Formula & Symmetry & System & Method & Remark & Principal ¹⁴N hyperfine value (smallest in size) [MHz] & Principal ¹⁴N hyperfine value (middle in size) [MHz] & Principal ¹⁴N hyperfine value (largest in size) [MHz] & Core-polarization part of the isotropic ¹⁴N hyperfine coupling [MHz] \\
\hline
Si2N2O & Cmc21 & Cu on Si's site, charge +1, spin 2, about C1 symmetry, nucleus: N with 2 Si at 1.74 to 1.75 Å and 1 Cu at 1.88 Å, 1.88 Å from the atom with the most spin & DFT-HSE06 & - & 2.51 & 6.89 & 26.3 & -8.98 \\
hexagonal GaN & - & (V$_{\mathrm{Ga}}$ + O$_{\mathrm{N}}$) complex, charge -1, spin 1/2, about C1 symmetry, nucleus: N with 3 Ga at 1.92 to 1.93 Å, with the most spin & DFT-HSE06 & - & -1.29 & -1.34 & 114 & -39.2 \\
beta-Si$_{3}$N$_{4}$ & - & (V$_{\mathrm{N}}$ + Al$_{\mathrm{Si}}$) complex, charge +1, spin 1/2, on the N site with 3 Si at a mean 1.73 Å, about Cs symmetry, nucleus: N with 3 Si at 1.69 to 1.76 Å, 1.69 Å from the atom with the most spin, mean of 2 alike, the lower in isotropic coupling's size of 2 such & DFT-HSE06 & this charge is never the stable one & 3.98 & 4.04 & 8.37 & -1.23 \\
wurtzite AlN & P6$_{3}$mc & As$_{\mathrm{N}}$, charge +2, spin 1, about Cs symmetry, nucleus: N with 4 Al at 1.85 to 1.90 Å, 3.02 Å from the atom with the most spin & DFT-HSE06 & - & 1.60 & 1.64 & 7.61 & -1.90 \\
c-BN & - & (V$_{\mathrm{N}}$ + V$_{\mathrm{B}}$) complex, charge -1, spin 1/2, about Cs symmetry, nucleus: N with 4 B at 1.56 to 1.59 Å, 2.44 Å from the atom with the most spin & DFT-HSE06 & - & 4.85 & 4.93 & 11.9 & -2.10 \\